Computed values

Task: estimate the PET-OMAD-S (machine-learned potential) result for orthorhombic SnGe5 (010) (Imm2) (H-terminated 12.4 Å slab).
Answer: surface energy relative to the bulk and H2 molecules 0.327 J/m²

Q: What does B3LYP give for tin incorporated on the phosphorus sublattice (SnP) (next to 1 Al and 3 Ga) in trigonal Ga2AlP2As (P3m1) (Sn doping level: 25%)?
A: The theoretical gap between filled and empty levels is 0.000 eV.

Task: estimate the LDA result for a 2D form of monoclinic ordered InTe0.25Se0.25S0.5 (Pm) (1L nanosheet).
Answer: theoretical band gap 1.06 eV

Q: What does PET-OMAD-S (machine-learned potential) give for monoclinic ordered Sc0.8Al0.2N (100) (C2/m) (18.0-Å-thick slab)?
A: The surface energy is 3.42 J/m².